r2SCAN+rVV10//rev-vdW-DF2 predicts that the decomposition of surface-bound CH3CH2OH to surface-bound CH2CH2OH and H on Rh(111) with 3.0 coadsorbed CH2CHCH2 per nm² (slab cell with a surface area of 1.01 nm²) (remark: the same calculation in rev-vdW-DF2 missed its lab check on clean surfaces' barriers; the slab's lower magnetic state isn't used) has an activation energy from the adsorbed reactant of 0.76 eV and a reverse barrier referenced to the products adsorbed separately of 0.70 eV.
r2SCAN+rVV10//rev-vdW-DF2 gives the elementary step *H2O → *OH + *H on Ir(211) in the presence of 1.6 adsorbed MeCp per nm² (slab cell with a surface area of 1.82 nm²) (remark: the same calculation in rev-vdW-DF2 missed its lab check on clean surfaces' barriers) an activation energy from the adsorbed reactant of 0.60 eV and a reverse barrier referenced to the products adsorbed separately of 1.47 eV.
RPBE//rev-vdW-DF2 predicts that the decomposition of surface-bound CH3CH2I to surface-bound CH2CH2I and H on Ru(0001) with 2.9 coadsorbed PF3 per nm² (slab cell with a surface area of 1.02 nm²) has an activation energy from the adsorbed reactant of 1.32 eV.
r2SCAN+rVV10//rev-vdW-DF2 predicts that the Mo–(CH3)3CN bond scission step Mo((CH3)3CN)2(N(CH3)2)2* → Mo((CH3)3CN)(N(CH3)2)2* + (CH3)3CN* on an Mo(321) surface carrying 7.8 H atoms nm⁻² (slab cell with a surface area of 1.67 nm²) (remark: the same calculation in rev-vdW-DF2 missed its lab check on clean surfaces' barriers) has an activation energy from the adsorbed reactant of 0.22 eV and a transition-state energy relative to the gas-phase reactant of -4.51 eV.